Calculated properties

Task: estimate the hybrid DFT (HSE06) result for BAlPSb (P4̄m2, No. 115) (remark: doubtful: it includes the strain energy of another functional's geometry).
Answer: formation energy 0.02 eV atom⁻¹